First-principles data

Task: estimate the r2SCAN+rVV10 result for an SnS-type monolayer of SnSe (at +4% strain along the zigzag axis with the other axis held, uniform polarization reversal at fixed lattice) (remark: not checked against measurements).
Answer: switching energy barrier 45.36 meV per 4-atom cell